r²SCAN ΔSCF gives C_{O}-C_{Al} in alpha-aluminum oxide (charge -3, atom: C with 1 C at 1.25 Å and 3 Al at 1.96 to 2.11 Å, part of the defect) (remark: such values missed their lab check; less sure, as charge may have moved towards the hole) a core-level C 1s binding-energy shift (relative to C on Al's site at charge +1) of -10.97 eV and a final-state (screening) part of the C 1s shift (relative to C on Al's site at charge +1) of -0.31 eV.

r2SCAN predicts that an O atom (bonded to 1 In, 1 Ga and 1 Zn; 2.90 Å from the defect) at an O vacancy holding one H (charge -1; as H on metal; the missing O was bonded to 2 In and 1 Ga; nearest metals Ga at 1.8 Å, In at 2.2 Å, Zn at 2.7 Å, Ga at 3.0 Å and In at 3.2 Å) in low-density a-InGaZnO4 model with ρ = 4.75 g·cm⁻³ (remark: not checked against measurements; a learned potential made the glass; it may ionize in a larger cell; metals trap two of the electrons, and in HSE06 such forms are almost never as stable as charge +1; without the cell's charged background, about 0.2 eV higher per unit of positive charge; with the core hole its sign may differ) has an initial-state O 1s binding-energy shift (relative to its element's mean in the defect-free film) of 0.16 eV and an initial-state O 1s binding-energy shift (relative to the same atom without the defect) of -0.03 eV.

ωB97M-V//ωB97X-D3(BJ) gives the gas-phase dissociative ionization e⁻ + AsMe3 → AsMe2 + CH3⁺ + 2 e⁻ (remark: not checked against measurements) a thermochemical threshold energy at 0 K of 12.47 eV.

transition-state theory on r²SCAN+rVV10 gives the reaction [C2H2N3]* + MoO2Cl2 → Cl* + [C2H2N3]MoO2Cl* at a full inhibitor layer of 1,2,4-triazole (bound by triazole → C2H2N3* + ½ H2; 5.6 per nm²), less one molecule per cell, on clean TiN(100) (A = 1.78 nm², P = 10 Pa) (remark: not checked against measurements; with estimated vibrations) a Arrhenius activation energy of the reaction from the adsorbed state (400 °C) of 1.21 eV, a log10 of the prefactor of the reaction from the adsorbed state in s⁻¹ (400 °C) of 13.2, a log10 of the rate constant of the reaction from the adsorbed state in s⁻¹ (400 °C) of 4.2 and a log10 of the forward rate per site in s⁻¹, ignoring the reverse reaction (400 °C) of 3.4.

binary-encounter-Bethe (BEB) theory on Hartree-Fock orbitals with an ωB97M-V threshold predicts that gaseous Al(CH2SiMe3)Cl2 (name: dichloro(trimethylsilylmethyl)aluminium) (remark: not checked against measurements) has a total electron-impact ionization cross section at 100 eV of 21.8 Å², a total electron-impact ionization cross section at 200 eV of 16.9 Å², a total electron-impact ionization cross section at 500 eV of 9.67 Å² and a total electron-impact ionization cross section at 1000 eV of 5.80 Å².

transition-state theory on HSE06-D3(BJ)//r²SCAN+rVV10 predicts that the reaction O-H* + Hf(OtBu)4 → O-Hf(OtBu)3* + tBuOH (Hf(OtBu)4 = tetrakis(tert-butoxo)hafnium) at a full inhibitor layer of butylphosphonic acid (bound by BuPO3H2 + OH* → PC4H10O3* + H2O; 3.4 per nm²) on amorphous SiO2 surface with an OH density of 4.1 nm⁻² (A = 1.45 nm², P = 10 Pa) (remark: not checked against measurements; crowded by its periodic images; from a constrained structure, not a true saddle; one patch of a glass that a learned potential made; other bonds change too; the slab has a lower form; with estimated vibrations) has a log10 of the rate constant of the reaction from the adsorbed state in s⁻¹ (250 °C) of -62.0.

LAK predicts that orthorhombic BaCd2 in Imma (relaxed using the r2SCAN functional, a the shortest axis and c the longest) has a ballistic conductance per area (across the (111) plane) of 0.267 ×10¹⁵ S/m².

rev-vdW-DF2 gives Si-terminated CoSi2(111) with F at the transition state for inward diffusion (F coverage 2.0 atoms/nm², between the most stable subsurface sites at depths of up to 2.58 Å and 2.58–5.16 Å) a vibrational frequency of F in the fixed host (lower of two modes across the path) of 259 cm⁻¹ and a vibrational frequency of F in the fixed host (higher of two modes across the path) of 512 cm⁻¹.

harmonic transition-state theory on RPBE//rev-vdW-DF2 predicts that the dissociation of adsorbed CHNH into adsorbed CNH and H on the Si/Ti-terminated Ti5Si3(0001) surface (remark: its magnetic state may differ from rev-vdW-DF2's; the program warned about an electronic state; the barrier may be too low, as DFT didn't follow the whole path) has a log10 of the forward rate constant in s⁻¹ (200 °C) of 3.1, a log10 of the forward rate constant in s⁻¹ (300 °C) of 5.0, a log10 of the forward rate constant in s⁻¹ (400 °C) of 6.3 and a log10 of the backward rate constant in s⁻¹ (300 °C, per site at unit coverages) of -0.7.

r²SCAN + T-matrix and Boltzmann transport predicts that the point defect N_{Si} in diamond cubic silicon (neutral, off-center N, 1 unpaired electron, defect concentration 1×10²⁰ cm⁻³) (remark: this method missed its lab check; leaves out scattering by the defect's spin or reorientation) has a mean phonon-defect scattering rate from the mass change alone (1 THz) of 0.0065 ns⁻¹, a mean phonon-defect scattering rate from the mass change alone (1.5 THz) of 0.034 ns⁻¹, a mean phonon-defect scattering rate from the mass change alone (2 THz) of 0.11 ns⁻¹, a mean phonon-defect scattering rate from the mass change alone (3 THz) of 0.75 ns⁻¹, a mean phonon-defect scattering rate from the mass change alone (4 THz) of 4.6 ns⁻¹ and a mean phonon-defect scattering rate from the mass change alone (6 THz) of 17 ns⁻¹.

RPBE//rev-vdW-DF2 predicts that ring-C6 adsorbed on Si-terminated IrSi(011) (axes b < a < c) (ring-C6: a ring of bare carbon atoms) (remark: the same calculation in rev-vdW-DF2 missed its lab check) has a formation energy (against CH4(g) and H2(g)) of 13.90 eV.

HSE06-D3(BJ)//r²SCAN+rVV10 predicts that the reaction Mg(C5H5)2(g) + H* → MgC5H5* + C5H6(g) (exchange with a surface group; the molecule's C atom bonds to the surface group's H atom, and the rest of the molecule stays on the surface) at a surface Ga atom on H-covered GaN(0001) (H on three top atoms in four, 1.05 nm² cell) (remark: not checked against measurements; other bonds change too) has an adsorption energy before reaction (negative if bound) of -1.31 eV, a reaction energy (from the separated reactants to the separated products) of 0.65 eV, a reaction energy (from the separated reactants to the adsorbed products, before desorption) of -0.21 eV and a desorption energy of the gaseous product of 0.85 eV.

r²SCAN+rVV10 predicts that 2,4-dimethyl-1,3-pentadiene adsorbed on bare Cu(111) (undissociated, 1.14 molecules/nm²) has a deformation energy of the surface of 0.12 eV, a deformation energy of the adsorbate of 0.22 eV, an interaction energy of the deformed adsorbate and surface of -1.44 eV and a nonlocal dispersion term of the adsorption energy of -0.67 eV.

TASK predicts that SrPd5 in P6/mmm (remark: not checked against measurements) has a product ρλ of resistivity and mean free path (constant mean free path, along a) of 13.4 ×10⁻¹⁶ Ω m², a product ρλ of resistivity and mean free path (constant mean free path, along c) of 7.40 ×10⁻¹⁶ Ω m² and a product ρλ of resistivity and mean free path (constant mean free path, averaged over directions) of 10.5 ×10⁻¹⁶ Ω m².

DLPNO-CCSD(T)/CBS//B3LYP-D4 plus ωB97M-V/SMD solvation gives the aqueous cleavage of the Si-O bond of Si(OH)F2-OSiH3 (a cluster model of SiO2) by two HF (3 further explicit waters, etchant at 1 mol/L, its parts already together, associative path) (remark: this method missed its lab check; a structure keeps a stray imaginary mode) a Gibbs energy of the third intermediate relative to the separated reactants (adduct, 25 °C) of 16.7 kJ/mol.

HISS predicts that a Ga dangling bond (backed by two As and one O) with Mg in place of the Ga near the interface of Al2O3 on Ga-terminated GaAs(001) (0.7 Å into GaAs from interface 1 (cation-terminated top (001) face of GaAs, in contact with Al2O3)) (remark: one site in one model; the defect moves or rebonds away from this site; a hybrid's energy for a metal is a doubtful reference; not checked against measurements) has a passivation reaction energy (negative if exothermic) exchanging atoms with hcp Mg and α-Ga (Fermi level at mid-gap of GaAs) of -2.01 eV.

r²SCAN-D4//ωB97X-D3(BJ) gives the gas-phase dissociative electron attachment e⁻ + GaBr3(OMe2) → GaBr2(OMe2) + Br⁻ (remark: not checked against measurements) a thermochemical threshold energy at 0 K of 0.39 eV.

r²SCAN+rVV10//rev-vdW-DF2 predicts that the surface reaction CH3CC(ads) → CH3C(ads) + C(ads) on aluminum-terminated γ-TiAl(110) (remark: not checked against measurements; the slab's lower magnetic state isn't used) has a reaction energy (each species adsorbed separately) of 0.01 eV.

ωB97M-V//ωB97X-D3(BJ) predicts that the gas-phase addition MoO2F2 + H2O → MoO(OH)2F2 has a Eckart tunneling factor at the highest transition state (100 °C) of 5.3, a Eckart tunneling factor at the highest transition state (200 °C) of 2.6, a Eckart tunneling factor at the highest transition state (300 °C) of 1.9 and a Eckart tunneling factor at the highest transition state (400 °C) of 1.6.

PBEsol on rescaled r²SCAN geometries predicts that a freestanding 0.55-nm-diameter nanowire oriented along the [001] direction of orthorhombic titanium disilicide in Cmcm (periodic Ti2Si4 cell of 6 atoms, current parallel to the wire, at 300 K) (remark: not checked against measurements) has a ballistic conductance of 2.51 G₀, a ballistic conductance per cross-sectional area of 0.824 ×10¹⁵ S/m², a ratio to the bulk's ballistic conductance per area of 2.15, a ratio to the bulk's conductivity (at the same constant relaxation time) of 1.92 and a share of the ballistic conductance in the majority spin channel of 80 %.

transition-state theory on rev-vdW-DF2//r²SCAN+rVV10 gives the reaction O-H* + MoCl5 → O-MoCl4* + HCl on β-Si3N4(0001) with 6.0 OH and 6.0 NH per nm² (1.50 nm² cell, gas at 10 Pa) (remark: this method missed its lab check on sticking probabilities; a higher saddle may lie on the way; includes a surface proton's move; the slab has a lower form) a log10 of the net rate per site in s⁻¹, ignoring competing reactions (150 °C) of -3.9, a log10 of the net rate per site in s⁻¹, ignoring competing reactions (250 °C) of -2.3, a log10 of the net rate per site in s⁻¹, ignoring competing reactions (350 °C) of -2.1 and a log10 of the net rate per site in s⁻¹, ignoring competing reactions (450 °C) of -1.8.

ωB97M-V/SMD//B3LYP-D4 with no outer waters gives [Ge(H2O)4]²⁺ dissolved in water (distorted seesaw, singlet) an intrinsic atomic orbital charge on Ge of 1.07 e, a mean intrinsic atomic orbital charge per water ligand of 0.23 e and an intrinsic atomic orbital charge on the most positive H of 0.459 e.

r²SCAN+rVV10 predicts that atomic S adsorbed on hydroxylated monoclinic ZrO2(-111), with 4.5 bridging OH per nm² (coverage 0.75 per nm²) has a shortest bond from adsorbate S to surface O of 1.74 Å and a shortest hydrogen bond (O-H···S, from the surface's H to the acceptor) of 2.41 Å.

transition-state theory on rev-vdW-DF2//r²SCAN+rVV10 gives the reaction HfCl4 → HfCl3* + Cl* at a full inhibitor layer of hexanethiol (bound by HexSH → C6H13S* + ½ H2; 6.1 per nm²) on bare W(110) (1.48 nm² cell, gas at 10 Pa) (remark: not checked against measurements; a higher saddle may lie on the way; from a constrained structure, not a true saddle; the inhibitors move aside, over an unknown barrier; the product can fall back, so it assumes a further step that takes 1 s; the top may be a constrained point on the way into the layer; with estimated vibrations) a log10 of the net rate per site in s⁻¹, ignoring competing reactions (150 °C) of -31.9, a log10 of the net rate per site in s⁻¹, ignoring competing reactions (250 °C) of -28.4 and a log10 of the net rate per site in s⁻¹, ignoring competing reactions (350 °C) of -26.1.

HSE06 predicts that an W atom at an interstitial site inside a suspended 2H-WTe2 monolayer has a most stable charge with Fermi level in mid gap of 0.00 e, a highest stable charge of 1 e and a lowest stable charge of -1 e.

r²SCAN+rVV10 gives the reaction RuCpEt(CO)2 → Ru(C5H5)Et(CO)* + CO* (RuCpEt(CO)2 = dicarbonyl(cyclopentadienyl)(ethyl)ruthenium) at a full inhibitor layer of acetylacetone (enol) (bound by Hacac → C5H7O2* + ½ H2; 2.5 per nm²), less one molecule per cell, on bare Ru(0001) (1.57 nm² cell) a reacting Ru-C distance at the transition state (shorter of two) of 2.02 Å, a reacting Ru-C distance at the transition state (longer of two) of 2.31 Å and a reacting Ru-Ru distance at the transition state of 2.78 Å.

LAK ΔSCF on r²SCAN geometries gives a Zn atom (neighbours O at 1.90, 1.91 and 1.95 Å; H at 1.85 Å; nearest metal In at 3.04 Å; 1.85 Å from the defect) at an O vacancy holding two H (charge +2; as one H on metal and a hydroxyl; the missing O was bonded to 2 In and 2 Zn; nearest metals Zn at 1.9 Å, In at 2.0 Å, In at 2.3 Å, Zn at 3.0 Å and Zn at 3.5 Å) in amorphous ternary oxide containing indium and zinc in a mole ratio of 1 to 2 (remark: not checked against measurements; a learned potential made the glass; without the cell's charged background, about 0.2 eV higher per unit of positive charge) a core-level Zn 2p binding-energy shift (relative to its element's mean in the defect-free film) of 0.35 eV.

r²SCAN+rVV10 predicts that the band of the antisymmetric deformation of CH3 bonded to Al and Si (mixed with the antisymmetric deformation of CH3 bonded to Si; 2 modes per cell) at the reacting site after the step SiMe3(NMe2) → SiMe3* + NMe2* on bare AlN(10-10) (0.9 nm² cell) (remark: the product may have lower forms) has a harmonic wavenumber of the band's lowest mode of 1452 cm-1 and a harmonic wavenumber of the band's highest mode of 1483 cm-1.

LDA + Landauer transport predicts that Mn at the (210)[001] Σ5 STGB of bcc Mo (solute in place of Mo, solute density per area 1.13 nm⁻²) (remark: the same calculation in r2SCAN missed its lab check on pure metals' clean boundaries; what a magnetic solute adds depends strongly on the functional; the functionals differ on the solute's moment; may not be converged; its magnetic state is unsure) has a specific resistance of one spin channel alone (spin up) of 1.73 fΩ m² and a specific resistance of one spin channel alone (spin down) of 1.73 fΩ m².

r²SCAN with spin–orbit coupling gives Hf3Au2Al in Fd-3m (r2SCAN structure) a product ρλ of resistivity and mean free path (constant mean free path) of 35.1 ×10⁻¹⁶ Ω m².

RPBE + transition-state theory with r²SCAN vibrations gives a single Ta vacancy on Si-terminated Ta2Si(211) (CuAl2 type) (ideal bulk-truncated surface) (remark: the same calculation in r2SCAN missed its lab check on pure metals' adatoms; another, rearranged cut of this plane is lower; this ideal face wouldn't be stable in equilibrium) a log10 of the defect's own diffusion coefficient in cm²/s at 300 °C (across [-111]) of -27.6.

transition-state theory on r²SCAN+rVV10 gives one HF molecule in organosilicate glass (SiCOH) with two methyl groups to three Si (modelled as Si27C18O45H54) (at one cell's bottleneck, centred 2.43 Å from the nearest atom of the undisturbed glass, closest contact H to H 2.20 Å) (remark: not checked against measurements; the glass is a bond-switching model; a lower path may be missing; uncertain by an order of magnitude or more; a real film may be far more permeable) a log10 of the permeability in mol/(m s Pa) (that cell's, dilute gas, 200 °C) of -10.9 and a log10 of the permeability in mol/(m s Pa) (that cell's, dilute gas, 400 °C) of -11.3.